Simulation summary

Calculations on the metathesis reaction AlCl3 + SiH2I2 → AlCl2I + SiH2ClI in the gas phase with PBE0-D3(BJ)//ωB97X-D3(BJ) (remark: not checked against measurements) yield an enthalpy change from reactants to products at 298 K of -1.2 kJ/mol.
With DFT-r2SCAN, we obtain for an O atom (bonded to 2 In and 2 Zn; 2.69 Å from the defect) at interstitial H (charge -1; as a hydroxyl; nearest metals In at 2.3 Å, Zn at 2.4 Å, Zn at 2.6 Å, In at 2.7 Å and Zn at 2.7 Å) in amorphous InZnO_x (In/Zn = 1/3) (remark: not checked against measurements; a learned potential made the glass; it may ionize in a larger cell; metals trap two of the electrons, and in HSE06 such forms are almost never as stable as charge +1; without the cell's charged background, about 0.2 eV higher per unit of positive charge; with the core hole its sign may differ) an initial-state O 1s core-level shift (CLS) from the mean O binding energy in the defect-free film of 0.34 eV and an initial-state ΔBE(O 1s) vs. the same atom without the defect of 0.26 eV.
With TASK, we obtain for an O vacancy with added NH near the interface of amorphous Al2O3 on amorphous InGaZnO4 (0.7 Å into the amorphous InGaZnO4 from interface 2) (remark: one site in one model; one charge is only metastable; the glass itself may hold the carrier; the same calculation in HSE06 missed its lab check) a +1/0 CTL referenced to the VBM of amorphous InGaZnO4 of -0.09 eV.
With DFT (LDA), we obtain for lithium- and boron-codoped wurtzite ZnO, with 4.17% and 4.17% of cation sites occupied, respectively (stress-free, Zn44Li2B2O48 SQS supercell, one configuration) (remark: not checked against measurements) a lattice parameter a of 3.151 Å and a cell length c of 5.098 Å.
With PBE0-D3(BJ)//ωB97X-D3(BJ), we obtain for the gas-phase dissociation SnMe3(OSiMe3) → SnMe2(OSiMe3) + CH3 (remark: not checked against measurements) a bond strength (BDE, 0 K) of 2.87 eV.
Calculations on the loss of neutral Re from gas-phase Re(OH)⁺ to give OH⁺ with ωB97M-V//ωB97X-D3(BJ) (remark: not checked against measurements; includes a large, rough spin-orbit shift) yield a reaction energy for dissociation at 0 K of 8.58 eV.
With r²SCAN on r²SCAN+rVV10 geometries, we obtain for a free-standing slab model of the anatase (I41/amd) TiO2 (101) surface containing 2 cation layers (zero adsorbate coverage) (remark: not checked against measurements) a surface formation energy (mean of both faces) of 0.60 J m-2 and an absolute difference in E_vac between the top and bottom surfaces of 0.00 eV.
With LAK on r²SCAN geometries, we obtain for InAs (F-43m) with a substitutional carbon concentration of 1.1×10²¹ cm⁻³ (6.25% of the arsenic sublattice) (ordered doping with neutral centers, lattice parameters constrained to undoped r2SCAN+rVV10 values, excluding spin-orbit coupling) (remark: not checked against measurements) an EV − EF of 0.256 eV and a depth of the Fermi level below the CBM of 0.661 eV.
With DFT-HSE06, we obtain for a Si dangling bond (backed by three Si) near the interface of HfO2/SiO2 on Si(001) (model 2) (0.8 Å into the Si from interface 1, the upper (001) face of Si against SiO2) (remark: one site in one model; this method failed its lab check) a (+1/0) charge transition level above the Si VBM of 0.05 eV, a CTL (+1/0) depth below the Si CBM of 1.07 eV, a +1/0 CTL referenced to the VBM of amorphous SiO2 of 4.02 eV, an EC − Et (+1/0, a-SiO2) of 3.46 eV, a +1/0 CTL referenced to the VBM of amorphous HfO2 of 3.38 eV and an EC − Et (+1/0, a-HfO2) of 2.18 eV.
Calculations on gaseous HC3N (name: cyanoacetylene) with ωB97X-D3(BJ) yield a Hirshfeld partial charge on the CH unit of 0.10 e, a lowest Hirshfeld net atomic charge for carbon with no bonded hydrogen neighbour of -0.03 e, a highest Hirshfeld charge among C atoms not bonded to H of 0.11 e and a N Hirshfeld charge of -0.19 e.
Calculations on La5Ni6In11 in Cmmm, No. 65 (lattice parameters ordered b > a > c) with DFT-r2SCAN yield a lattice parameter a of 14.713 Å, a cell length b of 14.737 Å and a cell length c of 4.460 Å.
With r²SCAN+rVV10, we obtain for a free-standing (011) slab of polar orthorhombic (Pca21) Hf0.5Zr0.5O2 with 5 cation layers ([001] polar axis, Hf and Zr on alternating atomic planes, pristine surfaces) (remark: not checked against measurements; it may have no barrier to the lower form; only metastable) a vacuum level difference between the polar faces (positive minus negative) of -1.42 eV.